crystal; symmetry; case; method; remark; result
amorphous Ni72Al18N10 (a-Ni72Al18N10); -; melt-quenched, ferromagnetic initial moments, static lattice; PBEsol + Kubo-Greenwood; "this method missed its lab check on glasses; a learned potential made the glass"; "residual resistivity for spin along the initial magnetization, that channel alone 250 μΩ·cm; ρ_0↓ with ↓ antiparallel to the starting moments 250 μΩ·cm"
(V_O + Cl) near the interface of amorphous SiO2 with overlying monoclinic HfO2(001); -; located in the monoclinic-phase HfO2, 0.2 Å off interface #1; HSE06; "one site in one model; the defect moves or rebonds away from this site; its depth differs with its charge"; "total spin moment in charge state 0 1 μ_B; d_min of the Cl atom (bond to Si, q = 0) 2.053 Å; atomic charge of Cl in the intrinsic atomic orbital basis, charge state 0 -0.14 e; highest Hirshfeld atomic spin density, on Hf, q = 0 0.36 μ_B"
formation of Ru(NH2NH)(OH)F4 from RuOF4 and N2H4 via gas-phase addition; -; -; transition-state theory with Eckart tunneling on PBE0-D3(BJ)//ωB97X-D3(BJ); "not checked against measurements; needs a change of spin, so may be far slower; another path, which needs no crossing of spins, may set the rate; overstated, as the saddle lies below the reactants; may be far slower at low pressure"; "log₁₀ k_∞ at 100 °C (triplet PES, k_∞ in cm³ molec⁻¹ s⁻¹) -11.9; log₁₀ k_∞ at 200 °C (triplet PES, k_∞ in cm³ molec⁻¹ s⁻¹) -12.0; log₁₀ k_∞ at 300 °C (triplet PES, k_∞ in cm³ molec⁻¹ s⁻¹) -12.0; log₁₀ k_∞ at 400 °C (triplet PES, k_∞ in cm³ molec⁻¹ s⁻¹) -12.0"
rhodium silicide; #62; Ti_Rh, element-rich limits at μ_i = μ_i(pure element) or where a vacancy formation energy reaches zero, other compounds neglected; optB86b-vdW on r2SCAN geometries; not checked against measurements; "defect formation energy of dissolved Ti, Rh-rich chemical potentials, bulk Ti reference 0.94 eV; defect formation energy of dissolved Ti, Si-rich chemical potentials, bulk Ti reference -0.63 eV"
gas-phase oxidative addition Cu(hfac) + SiH2Cl2 → Cu(SiH2Cl)(hfac)Cl; -; hfac: hexafluoroacetylacetonate; transition-state theory with Eckart tunneling on ωB97M-V//ωB97X-D3(BJ); "this method missed its lab check on rates; needs a change of spin, so may be far slower; may be far slower at low pressure; a path in another spin may be far faster"; "log₁₀ k_∞ at 100 °C (triplet PES, k_∞ in cm³ molec⁻¹ s⁻¹) -41.7; log₁₀ k_∞ at 200 °C (triplet PES, k_∞ in cm³ molec⁻¹ s⁻¹) -35.9; log₁₀ k_∞ at 300 °C (triplet PES, k_∞ in cm³ molec⁻¹ s⁻¹) -32.1; log₁₀ k_∞ at 400 °C (triplet PES, k_∞ in cm³ molec⁻¹ s⁻¹) -29.4"
ordered Mg0.5Zn0.5Se; #115; Ba_Zn, ordered alloy; DD-RSH-CAM; a further charge may be stable; q_min (lowest stable charge state) 0.00 e
dried amorphous SiO2, with strained, exposed Si and 1.4 free OH per nm²; -; "reaction O-H* + Si2Cl6 → O-Si(SiCl3)Cl2* + HCl (first ligand exchange; SiCl3 = trichlorosilyl), 1.45 nm² cell"; HSE06-D3(BJ)//r2SCAN+rVV10; one patch of a glass that a learned potential made; "calculated electronic gap of the thin slab model with its surface states prior to the reaction step 6.89 eV; energy of the slab's highest occupied state with respect to vacuum prior to reaction -8.95 eV; lowest unoccupied orbital energy of the unreacted slab on the vacuum scale -2.05 eV; calculated gap between the highest occupied and lowest unoccupied levels of the reacted thin slab (surface states included, any gaseous product removed) 6.50 eV; highest occupied orbital energy E_HOMO of the reacted slab (vacuum level at zero, any gaseous product desorbed) -8.40 eV; E_LUMO of the reacted slab vs. vacuum (any gas-phase product removed) -1.90 eV"
trisilylamine adsorbed on bare β-Si3N4(0001); -; coverage 0.67 per nm², reacted: split into Si3NH6 (on N and Si) and 3 × H (on Si), 3 Si-H bonds opened; ωB97M-V//r2SCAN+rVV10; "not checked against measurements; the surface is metastable, as it has a lower form; other products may be lower"; ΔE_ads, reactive, from the gas phase (exothermic < 0) -8.51 eV
amorphous Ga-Zn mixed oxide with a molar Ga-to-Zn ratio of 5:1; -; O atom (bonded to 3 Ga at 1.82 to 1.93 Å), defect-free, melt-quenched sample 8; r2SCAN with semicore states; "such values missed their lab check; a learned potential made the glass"; ¹⁷O QCC (C_Q) 5.51 MHz
Cl adsorbed on clean Si(111)-2×2 (adatom and rest-atom structure), 10.4 atoms/nm²; -; removal of one surface atom as SiCl3(g), surface area of 1.53 nm² per cell; rev-vdW-DF2//r2SCAN+rVV10; "not checked against measurements; a rebuilt layer, which a real surface needn't reach; an upper bound"; minimum removal energy over the sites sampled, any ligands coming from the surface 2.49 eV
amorphous In-Ga-Zn oxide (In:Ga:Zn = 1:3:2); -; O atom (bonded to 3 Ga at 1.83 to 2.02 Å), defect-free, quenched sample 6; LAK on r2SCAN geometries; "such values missed their lab check; a learned potential made the glass"; ¹⁷O QCC (C_Q) 3.01 MHz
Ru(acac)3* → Ru(acac)2* + acac* on Si-precovered Ru(0001) (12.6 Si/nm²); -; 1.59 nm² cell, acac: acetylacetonate; r2SCAN+rVV10//rev-vdW-DF2; "the same calculation in rev-vdW-DF2 missed its lab check on clean surfaces' barriers; the layer has a lower arrangement that the search missed; the search may have missed a lower arrangement of the layer; the path may rise further; only an estimate, as no saddle converged"; transition-state energy relative to the gas-phase reactant -0.34 eV
C_O-H complex near the a-Al2O3/a-InGaZnO4 interface; -; 3.5 Å into the a-InGaZnO4 from interface 2; HSE06; "one site in one model; one charge is only metastable; the passivant doesn't stay bonded at the defect; includes a wider rearrangement of the stack; an unsure charge correction; this method missed its lab check"; (+5/+4) charge transition level above the VBM of amorphous InGaZnO4 4.27 eV
zinc blende Si0.5Ge0.5; -; Pt_Si, an ordered alloy, charge +1, spin 1/2, about C3v symmetry, nucleus: Ge with 4 Si at 2.40 to 2.41 Å, 6.12 Å from the atom with the most spin, mean of 3 alike; HSE06; "sensitive to the k-mesh; the isotropic part lacks core polarization"; "⁷³Ge hyperfine principal value A_1 (ordered by increasing magnitude) -3.01 MHz; principal HFCC A(⁷³Ge), intermediate in magnitude -3.15 MHz; ⁷³Ge principal hyperfine coupling constant (largest in magnitude) -5.78 MHz"
amorphous In-Ga mixed oxide with a molar In-to-Ga ratio of 2:1; -; "O atom (bonded to 3 In and 1 Ga; 3.59 Å from the defect) at an O vacancy with one H 4.4 Å away (charge +1; as H on metal; the missing O was bonded to 1 In and 2 Ga; the metals nearest to the vacant site are Ga at 2.1 Å, Ga at 2.5 Å, In at 2.7 Å, In at 3.1 Å and Ga at 3.2 Å)"; r²SCAN; "such values missed their lab check; a learned potential made the glass"; "¹⁷O QCC (C_Q) -1.97 MHz; electric field gradient asymmetry parameter 0.61"
bixbyite In2O3; Ia-3; Mg on In's site next to a vacancy of In, in its lowest form at each charge; DD-r2SCAN; "the pair may not be bound; its two charges lie on unlike sites or axes; not checked against measurements"; "(-1/-3) defect level above the top of the valence band 2.91 eV; rate of change with pressure of E_T − E_V for the (-1/-3) level 21 meV/GPa; pressure coefficient of the energy separation from the (-1/-3) level up to the CBM 14 meV/GPa"